With LDA, we obtain for YAuSi (space group Cmc21) a DOS near EF (about ±0.4 eV) of 0.458 states/eV per atom.
Calculations on Fe substituting for Al (11-fold site) in Cu2Al3 (space group P-3m1) (1 in 18) with BEEF-vdW yield a DOS near EF (about ±0.4 eV) of 0.304 states/eV per atom, a spin polarization ratio near the Fermi energy of -17.07 %, a total magnetization of the cell of 1.501 Bohr magnetons and a max. atomic spin moment ms of 1.820 Bohr magnetons.
Calculations on Ta4N3 (space group Fmmm) with HSEsol yield a DOS near EF (about ±0.4 eV) of 0.255 states/eV per atom.
With PBEsol, we obtain for RuCuNiPt (space group Imm2) (remark: doubtful) a DOS near EF (about ±0.4 eV) of 1.371 states/eV per atom.
With r²SCAN+D3(BJ), we obtain for a Rb-for-Cs substitution (RbCs) in TcCsCl6 (space group R-3m) (1 out of 4) (remark: doubtful: the average over energy may be far from the value at the Fermi level itself, and can even change the other way) a DOS near EF (about ±0.4 eV) of 0.874 states/eV per atom.
With PBEsol, we obtain for a neutral Al-on-In antisite (AlIn) (10-fold site) in AlIn5 (space group Fmmm) (cell size N_atoms = 24) a DOS near EF (about ±0.4 eV) of 0.452 states/eV per atom.
Calculations on Hf substituting for Zr in ZrIr3B4 (space group P63/m) (16.7% Hf) with PBEsol yield a DOS near EF (about ±0.4 eV) of 0.279 states/eV per atom.
Calculations on a Cl-for-S substitution (ClS) in InSc2S (space group R-3m) (1 out of 7) with HSEsol yield a DOS near EF (about ±0.4 eV) of 0.373 states/eV per atom.
Calculations on a Cu-for-Ag substitution (CuAg) in AgIrRu6 (space group P4/mmm) (1 out of 4) with r²SCAN yield a DOS near EF (about ±0.4 eV) of 1.138 states/eV per atom.
With TM, we obtain for W3P (space group I-42m) a DOS near EF (about ±0.4 eV) of 0.599 states/eV per atom.
With r²SCAN+rVV10, we obtain for Pd3Pb2Se2 (space group R-3m) a DOS near EF (about ±0.4 eV) of 0.357 states/eV per atom.
Calculations on a neutral V vacancy in Ti2VCN2 (space group I4/mmm) (30-atom cell) with r²SCAN+rVV10 yield a DOS near EF (about ±0.4 eV) of 0.280 states/eV per atom.
Calculations on a neutral Pt vacancy (VPt) in BiPtBa (space group P-6m2) (cell size N_atoms = 24) with HSE06 (remark: doubtful) yield a DOS near EF (about ±0.4 eV) of 0.568 states/eV per atom.
Calculations on a neutral N vacancy (Vac_N) (site 3 of 5) in V2Zr5C2N5 (space group P1) (cell size N_atoms = 28) with HSE12 (remark: doubtful: the cells may differ in a second way, such as a distortion that only some of them made, so their differences needn't come from the stated change) yield a DOS near EF (about ±0.4 eV) of 0.225 states/eV per atom.
With PBEsol, we obtain for IrRu3 (space group P-6m2) a DOS near EF (about ±0.4 eV) of 0.824 states/eV per atom.
With SOGGA, we obtain for ZnAuZr2 (space group Fmmm) a DOS near EF (about ±0.4 eV) of 0.910 states/eV per atom.
Calculations on Ir3Cr (space group Pm-3m) with vdW-DF-cx yield a DOS near EF (about ±0.4 eV) of 0.792 states/eV per atom, a spin polarization ratio near the Fermi energy of 36.26 % and a max. atomic spin moment ms of 1.705 Bohr magnetons.
Calculations on SnGe6Si (space group R3) with LAK yield a DOS near EF (about ±0.4 eV) of 0.086 states/eV per atom.
Calculations on neutral interstitial P (P_i) in ordered InP0.875As0.125 (space group Pmmm) (cell size N_atoms = 32) with r²SCAN yield a DOS near EF (about ±0.4 eV) of 0.267 states/eV per atom.
Calculations on a Br-for-Se substitution (BrSe) in W3TaS6Se2 (space group Pmm2) (1 out of 4) with OFR2 yield a DOS near EF (about ±0.4 eV) of 0.165 states/eV per atom.
With PBEsol, we obtain for a Pb-for-Ag substitution (PbAg) in AgPt3 (space group I4/mmm) (20% Pb-doped) a DOS near EF (about ±0.4 eV) of 1.071 states/eV per atom.
Calculations on a neutral Pt-on-Hf antisite (PtHf) in Pt3HfMg2 (space group P-3m1) (cell size N_atoms = 36) with r²SCAN-L yield a DOS near EF (about ±0.4 eV) of 0.440 states/eV per atom.
Calculations on a Sb-for-Se substitution (SbSe) (site 9 of 9) in MoTa4SSe9 (space group Cm) (1 out of 27) with optB88-vdW yield a DOS near EF (about ±0.4 eV) of 0.658 states/eV per atom.
With HISS, we obtain for Zn4PtPd12La6 (space group Amm2) (near configuration) a DOS near EF (about ±0.4 eV) of 0.314 states/eV per atom.
Calculations on ZnRh9Nb2 (space group P4/mmm) with optB88-vdW yield a DOS near EF (about ±0.4 eV) of 0.867 states/eV per atom.
Calculations on a neutral Si-on-Ge antisite (4-fold site) in GeSiC3 (space group Cm) (30-atom cell) with PBEsol yield a DOS near EF (about ±0.4 eV) of 0.135 states/eV per atom.
With HSE06, we obtain for neutral interstitial Mg (Mg_i) in Cr5MgS8 (space group I-4m2) (cell size N_atoms = 28) a DOS near EF (about ±0.4 eV) of 0.049 states/eV per atom, a spin polarization ratio near the Fermi energy of 99.21 %, a total magnetization of the cell of 34 Bohr magnetons and a max. atomic spin moment ms of 3.624 Bohr magnetons.
With r²SCAN, we obtain for a Ta-for-Ca substitution (TaCa) in Cu2CaO3 (space group Pmmn) (1 out of 8) a DOS near EF (about ±0.4 eV) of 0.333 states/eV per atom.
Calculations on Ga2PdRhSc4 (space group R-3m) with HISS yield a DOS near EF (about ±0.4 eV) of 0.428 states/eV per atom.
Calculations on a Pb-for-Ti substitution (PbTi) (11-fold site) in SnTi2 (space group P63/mmc) (1 out of 24) with PBEsol yield a DOS near EF (about ±0.4 eV) of 0.962 states/eV per atom.
With r²SCAN+rVV10, we obtain for a neutral Se vacancy (VSe) (site 6 of 7) in ordered TiPtSe3.5Te0.5 (space group Pm) (cell size N_atoms = 24) a DOS near EF (about ±0.4 eV) of 0.392 states/eV per atom.
With r²SCAN, we obtain for a Nb-for-Zr substitution (NbZr) in Rh5ZrSc4 (space group P4/mmm) (1 out of 4) a DOS near EF (about ±0.4 eV) of 0.578 states/eV per atom.